* Mg3AuAg2 [P4/mmm]: MS-PBEl density of states within about 0.2 eV of the Fermi level 0.287 states/eV per atom
* orthorhombic SrYAgTe$_3$ [Cmcm]: DFT-PBEsol (remark: doubtful) static permittivity 19
* orthorhombic Ga$_2$BP$_3$ [Cmc2$_1$]: PET-MAD-S 1.6 (machine-learned potential) longitudinal speed of sound in a polycrystal 7.047 km/s, transverse speed of sound in a polycrystal 4.272 km/s, elastic Debye temperature 547.8 K
* monoclinic SrCu$_2$GeS$_2$Se$_2$ [C2]: DFT-r2SCAN mean electron mass 0.44 electron masses
* Ga2Se5 [I4/m]: DFT (LDA) energy of formation -0.4 eV per atom
* Li2ZnI4 [Cmmm]: DFT-HSE06 calculated smallest direct gap 3.071 eV
* monoclinic FrK$_2$I$_2$Br [Cm], at the lattice parameters of FrRb$_2$I$_2$Br: DFT-HSE06 calculated band gap 4.5 eV
* tetragonal PtSeO$_4$ [I$\bar{4}$]: SCAN hole mass (harmonic mean over directions) 2.443 m_e
* orthorhombic InGa$_2$AlSb$_4$ [Amm2]: PET-OMat-S (machine-learned potential) shear modulus (Hill average) 24.21 GPa, Young's modulus (Hill average) 61.16 GPa, highest zone-centre vibration of the computed cell 296.8 cm⁻¹, energy of mixing from In3AlSb4 and Ga3AlSb4 in the Amm2 structure 10.65 meV/atom, Poisson's ratio (Hill average) 0.263, Vickers hardness (empirical estimate) 3.656 GPa
* monoclinic PbCd$_3$Se$_2$S$_2$ [C2]: DFT (LDA) energy of mixing from PbCd3Se4 and PbCd3S4 in the I-42m structure -7.002 meV/atom, hole mass (harmonic mean over directions) 0.956 m_e
* Y2OS2 [Ibam]: DFT-r2SCAN energy of formation -2.9 eV per atom
* tetragonal SrAgCuSi$_2$ [I$\bar{4}$m2]: DFT-PBEsol bulk modulus 89 GPa
* trigonal Mg$_2$Hg$_2$SSe$_3$ [P3m1]: DFT-r2SCAN lowest optical phonon at the zone centre (negative if imaginary) 21.01 cm⁻¹
* α-TiAu: v2-sregTM density of states within about 0.2 eV of the Fermi level 0.518 states/eV per atom, mean Fermi velocity 4.258 10⁵ m/s
* tetragonal Sc$_2$TiAlC [P4/mmm]: MACE-MPA-0 (machine-learned potential) volume 17 Å³ per atom
* rhombohedral La$_2$Ge$_2$Se [R$\bar{3}$m], +2.25% shear deformation between [0001] and [11$\bar{2}$0]: DFT-r2SCAN (remark: without LO-TO splitting) top optical phonon 173 cm⁻¹